Simulation summary

Y2PtAs2 (P6_3/mmc) | r2SCAN | total magnetic moment per atom: 0.00 Bohr magnetons per atom
ScTiCN (P4/mmm) | r2SCAN | computed electronic band gap: 0.00 eV
Cr4Si (R-3m) | r2SCAN | computed electronic band gap: 0.00 eV
CaCr3O4 (Pm-3n) | r2SCAN+U | formation enthalpy: -2.26 eV atom⁻¹
cementite-type Co3C(110) surface | r2SCAN | vacuum work function: 4.70 eV
NiGaSbS4 (P3m1) | r2SCAN+rVV10 (remark: the magnetic order is undecided) | maximum atomic magnetic moment μ_max: 1.38 μB | μ0M: 0.00 T | energy by which FM order is favored over the best competing order: -1 meV per magnetic atom
Fe2W2O9 (Cmc2_1) | r2SCAN+U | maximum atomic magnetic moment μ_max: 3.68 μB | μ0M: 0.00 T | energy by which FM order is favored over the best competing order: -173 meV per magnetic atom
NaHgAs (P63mc) | r2SCAN+rVV10 | average volume per atom: 22.0 Å³/atom
Y2ZnNiSe5 (Cm) | r2SCAN+rVV10 (remark: the magnetic order is undecided) | maximum atomic magnetic moment μ_max: 1.26 μB | μ0M: 0.00 T | abs(P(EF)): 29 % | energy by which FM order is favored over the best competing order: -41 meV per magnetic atom
NiB3 (Imma) | r2SCAN | average volume per atom: 8.0 Å³/atom
Ag2Cu4O4(SeO3) (P-1) | r2SCAN+rVV10 | average volume per atom: 12.3 Å³/atom
CrGaGe (P4/nmm) | r2SCAN | total magnetic moment per atom: 0.88 Bohr magnetons per atom
AgMnSbO4F2 (P2_1/c) | r2SCAN+U+rVV10 | computed electronic band gap: 1.08 eV
Mn3TiTc2O9(11-2) surface (Cc) | r2SCAN+U | γ_surf: 1.33 J m-2
Ba2MnF7 (P21) | r2SCAN+U | average volume per atom: 16.0 Å³/atom
K2ReCl2F4 (I4/mmm) | r2SCAN | formation enthalpy: -2.38 eV atom⁻¹
IrAg (P4/nmm) | r2SCAN | total magnetic moment per atom: 0.00 Bohr magnetons per atom
Ca3MoO5 (P21/c) | r2SCAN (remark: the magnetic order is undecided) | maximum atomic magnetic moment μ_max: 1.03 μB | μ0M: 0.00 T | energy by which FM order is favored over the best competing order: -1 meV per magnetic atom
Co3B7O13Br (Cc) | r2SCAN | G: 98 GPa | E-modulus: 241 GPa
WMn2Fe2Ge (Amm2) | r2SCAN+rVV10 | volumetric mass density: 10.26 g/cc | energy above the convex hull of competing phases: 140 meV atom⁻¹ | cohesive energy per atom: 4.84 eV atom⁻¹ | electronic DOS g(EF): 0.63 per eV per atom
MgVCrCuZnSn (C2/m) | r2SCAN | maximum atomic magnetic moment μ_max: 3.44 μB
Ba2CrMn2P2O2 (I4/mmm), start: r²SCAN | spin-polarised G₀W₀@r2SCAN | r²SCAN-based G₀W₀ offset of the lowest unoccupied d level above the conduction band edge: 0.00 eV
KBa4Bi3O (I4/mcm) | r2SCAN+rVV10 | incompressibility: 27 GPa
Cu4VO4 (I-4m2) | r2SCAN+U | average volume per atom: 15.1 Å³/atom
La10Co7Ga3 (Pmc21) | r2SCAN | maximum atomic magnetic moment μ_max: 1.62 μB | μ0M: 0.00 T | abs(P(EF)): 0.00 % | energy by which FM order is favored over the best competing order: -11 meV per magnetic atom
NaNbO3 (P6_3/mmc) | r2SCAN | total magnetic moment per atom: 0.00 Bohr magnetons per atom
MnO (Pca2_1) | r2SCAN+U, by a search for non-collinear orders | net magnetic moment (non-collinear calculation): 0.00 μB per formula unit
ErHfZnSi2 (Pmmn) | r2SCAN | average volume per atom: 17.8 Å³/atom
Cr8FeSi3 (P42/mmc) | r2SCAN | average volume per atom: 11.3 Å³/atom
Ca2Mg7Al3P9 (P63) | HSE06 | computed electronic band gap: 1.90 eV
Y5Si3C (P63/mcm) | r2SCAN+rVV10 | total magnetic moment per atom: 0.00 Bohr magnetons per atom
InAlSe2S (Cc) | r2SCAN+rVV10 | average volume per atom: 25.3 Å³/atom